First-principles data

| Crystal | System | Theory | Remark | Result |
|---|---|---|---|---|
| OH-terminated amorphous InGaZnO4 (6.9 OH nm⁻²) | surface Ga atom (bonded to 4 O, and to N of the adsorbate; 2.6 Å below the adsorbate-free surface's top heavy atom) beside intact adsorbed N2H4, at a coverage of 0.86/nm² | r²SCAN+rVV10 | one small patch, and a learned potential made the glass; the surface is metastable, as it has a lower form | shortest bond length Ga-O 1.86 Å; longest bond length Ga-O 1.98 Å; bond length Ga-N (to the adsorbate) 2.12 Å |
| bare β-Ga2O3(010) | surface Ga atom (bonded to 3 O, and to C of the adsorbate; 0.1 Å below the adsorbate-free surface's top heavy atom) beside reacted hexafluoroacetylacetone (enol) (split into C5HF6O2 (on Ga and O) and H (on O)), coverage 0.73 per nm² | r²SCAN+rVV10 | the surface is metastable, as it has a lower form; other products may be lower | shortest bond length Ga-O 1.80 Å; longest bond length Ga-O 1.92 Å; bond length Ga-C (to the adsorbate) 2.01 Å |